Q: What does HSE06 on r2SCAN+rVV10 geometries give for 2H-phase MoS2 (P63/mmc) with 6.25% substitution of Cl for S (dopant density 2.3×10²¹ cm⁻³) (bulk van der Waals crystal, ordered neutral dopants, lattice fixed at undoped-host r2SCAN+rVV10 values, 3m site, without spin-orbit coupling) (remark: this method missed its lab check; another form is close in energy, and other methods may prefer it)?
A: The m_opt,∥c (undoped host, RBA, matched electron concentration) is 1.24 m_e and the basal-plane (⊥ c) electron conductivity mass of the pristine host under equivalent rigid-band n-type doping is 0.636 m_e.

Task: estimate the TASK on r2SCAN geometries result for Zn2SnO4 (P4122) with Ce on 12.5% of the Zn sites (3.1×10²¹ cm⁻³) (periodic array of neutral dopants, site beside 4 O, at the undoped r2SCAN lattice, no spin-orbit coupling) (remark: the same calculation in HSE06 missed its lab check).
Answer: m_opt,∥c (undoped host, RBA, matched electron concentration) 0.599 m_e and basal-plane (⊥ c) electron conductivity mass of the pristine host under equivalent rigid-band n-type doping 0.630 m_e

Q: What does LAK on r2SCAN geometries give for rhombohedral (R3m) InGaZnO4 in which 4% of the In is replaced by Hf ([Hf] = 4.9×10²⁰ cm⁻³) (Ga/Zn layer-ordered crystal, charge-neutral dopants repeated periodically, cell at the pristine-host r2SCAN lattice, dopant site 3m, spin-orbit omitted) (remark: the same calculation in HSE06 missed its lab check; another form is close in energy, and other methods may prefer it)?
A: The m_opt,∥c (undoped host, RBA, matched electron concentration) is 0.361 m_e and the basal-plane (⊥ c) electron conductivity mass of the pristine host under equivalent rigid-band n-type doping is 0.358 m_e.

Task: estimate the TASK on r2SCAN geometries result for crystalline GaAlAs2 (P-4m2) with 3.4×10²⁰ cm⁻³ of S impurities at 1.56% As-site occupancy (periodically doped ordered alloy, neutral impurities, r2SCAN cell parameters from before doping, excluding SOC) (remark: the same calculation in HSE06 missed its lab check).
Answer: m_opt,∥c (undoped host, RBA, matched electron concentration) 0.320 m_e and basal-plane (⊥ c) electron conductivity mass of the pristine host under equivalent rigid-band n-type doping 0.265 m_e

Task: estimate the DFT-r2SCAN result for rhombohedral (R3m) InGaZnO4 in which 4% of the Zn is replaced by Zr ([Zr] = 4.9×10²⁰ cm⁻³) (Ga and Zn ordered into separate layers, periodic impurities in the neutral charge state, lattice vectors from r2SCAN before doping, SOC off) (remark: the same calculation in HSE06 missed its lab check).
Answer: m_opt,∥c (undoped host, RBA, matched electron concentration) 0.424 m_e and basal-plane (⊥ c) electron conductivity mass of the pristine host under equivalent rigid-band n-type doping 0.411 m_e

Task: estimate the HSE06 on r2SCAN+rVV10 geometries result for 2H-MoS2:Nb (P63/mmc, [Nb] = 5.8×10²⁰ cm⁻³, 3.12% of Mo sites) (periodically doped bulk layered solid, neutral dopants, cell held at the pristine r2SCAN+rVV10 size and shape, no spin-orbit interaction) (remark: this method missed its lab check).
Answer: rigid-band optical effective mass of the undoped host along the c axis at the same hole density 1.02 m_e and optical effective mass in the plane normal to c of the pure host with the Fermi level rigidly shifted to give the same hole density 0.711 m_e

Q: What does TASK on r2SCAN+rVV10 geometries give for γ-InSe (R3m) with Si on 2% of the In sites (3.4×10²⁰ cm⁻³) (bulk layered crystal, periodic array of neutral dopants, site beside 3 Se and 1 In (in its layer's lower half, along z), at the undoped r2SCAN+rVV10 lattice, site symmetry 3m, no spin-orbit coupling) (remark: the same calculation in HSE06 missed its lab check; another form is close in energy, and other methods may prefer it)?
A: The m_opt,∥c (undoped host, RBA, matched electron concentration) is 0.358 m_e and the basal-plane (⊥ c) electron conductivity mass of the pristine host under equivalent rigid-band n-type doping is 0.364 m_e.

Q: What does LAK on r2SCAN geometries give for α-Ga2O3 (R-3c) doped with Cl on 1.04% of the O sites (6.5×10²⁰ cm⁻³) (neutral dopants arranged periodically, fixed undoped r2SCAN cell, without spin-orbit interaction) (remark: the same calculation in HSE06 missed its lab check)?
A: The m_opt,∥c (undoped host, RBA, matched electron concentration) is 0.389 m_e and the basal-plane (⊥ c) electron conductivity mass of the pristine host under equivalent rigid-band n-type doping is 0.371 m_e.

Q: What does TASK on r2SCAN geometries give for Zn2SnO4 (P4122) with Sb on 12.5% of the Sn sites (1.5×10²¹ cm⁻³) (periodic array of neutral dopants, at the undoped r2SCAN lattice, no spin-orbit coupling) (remark: the same calculation in HSE06 missed its lab check)?
A: The m_opt,∥c (undoped host, RBA, matched electron concentration) is 0.482 m_e and the basal-plane (⊥ c) electron conductivity mass of the pristine host under equivalent rigid-band n-type doping is 0.489 m_e.

Task: estimate the TASK on r2SCAN geometries result for crystalline GaAlAs2 (P-4m2) with 6.8×10²⁰ cm⁻³ of Cd impurities at 6.25% Al-site occupancy (periodically doped ordered alloy, neutral impurities, r2SCAN cell parameters from before doping, excluding SOC) (remark: the same calculation in HSE06 missed its lab check).
Answer: rigid-band optical effective mass of the undoped host along the c axis at the same hole density 0.475 m_e and optical effective mass in the plane normal to c of the pure host with the Fermi level rigidly shifted to give the same hole density 0.480 m_e

Task: estimate the TASK on r2SCAN geometries result for heavily Ti-doped ZnO (P6₃mc) at a doping level of 5.9×10²⁰ cm⁻³ (1.39% of Zn replaced) (neutral dopants arranged periodically, fixed undoped r2SCAN cell, without spin-orbit interaction) (remark: the same calculation in HSE06 missed its lab check).
Answer: m_opt,∥c (undoped host, RBA, matched electron concentration) 0.447 m_e and basal-plane (⊥ c) electron conductivity mass of the pristine host under equivalent rigid-band n-type doping 0.467 m_e

Q: What does DFT-r2SCAN give for Sc-substituted InGaZnO4 (R3m, 11.1% of the Zn sublattice, 1.4×10²¹ cm⁻³) (Ga and Zn ordered into separate layers, periodic impurities in the neutral charge state, lattice vectors from r2SCAN before doping, SOC off) (remark: the same calculation in HSE06 missed its lab check)?
A: The m_opt,∥c (undoped host, RBA, matched electron concentration) is 0.519 m_e and the basal-plane (⊥ c) electron conductivity mass of the pristine host under equivalent rigid-band n-type doping is 0.444 m_e.